First-principles data

transition-state theory on r2SCAN+rVV10 run on amorphous WO3 with 4.1 OH per nm² (a model of tungsten's native oxide), reaction BuPO3H2 → PC4H11O3(H)* (in which the surface's O-H bond parts, with what it took from the surface in brackets; BuPO3H2 = butylphosphonic acid), 1.46 nm² cell, gas at 10 Pa (remark: this method missed its lab check on sticking probabilities; no saddle was found; one patch of a glass that a learned potential made) finished: log₁₀ of the forward reaction rate per surface site (s⁻¹) at 250 °C, back reaction ignored = 4.3
detailed balance with unit sticking on r2SCAN+rVV10//rev-vdW-DF2 run on Al(CH3)2Cp adsorbed on Al-terminated θ-CuAl2(001) (remark: the same calculation in rev-vdW-DF2 missed its lab check on binding energies) finished: log10 of the desorption rate constant in s⁻¹ at 200 °C = 7.0, log10 of the desorption rate constant in s⁻¹ at 300 °C = 9.2, log10 of the desorption rate constant in s⁻¹ at 400 °C = 10.7